DFT results

We ran GGA-PBEsol on CSi [P63/mmc, #194] (remark: doubtful: it includes the strain energy of another functional's geometry) and found that its E − E(Cm) is -10.36 meV per atom.